Calculated properties

| formula | case | theory | remark | mean ICOHP of the intact back bonds to Ti before the modification (lifted surface O bonded to 2 H of the added atoms) [eV] | mean ICOHP of the intact back bonds to Ti after the modification (lifted surface O bonded to 2 H of the added atoms) [eV] |
|---|---|---|---|---|---|
| TiO₂-ended tetragonal SrTiO₃(001) after HCl adsorption at 5.0 per nm² on the bare surface | cell area 1.21 nm² | r²SCAN+rVV10 | a rebuilt layer, which a real surface needn't reach; from a provisional projection | -5.66 | -2.74 |